First-principles data

With rev-vdW-DF2, we obtain for Mo(NH)Br2(ads) on β-Mo2N(001) (Mo/N-term.) (remark: some starts fell apart, so it may be short-lived) a shortest adsorbate-to-substrate Mo–N bond distance of 1.98 Å, a minimum Mo(ads)-Mo(surf) bond distance of 2.60 Å, a shortest adsorbate-to-substrate Br–Mo bond distance of 2.69 Å, a shortest adsorbate-to-substrate N–Mo bond distance of 2.14 Å, a Mo–Br bond length in the adsorbate of 2.57 Å and a Mo–N bond length in the adsorbate of 2.02 Å.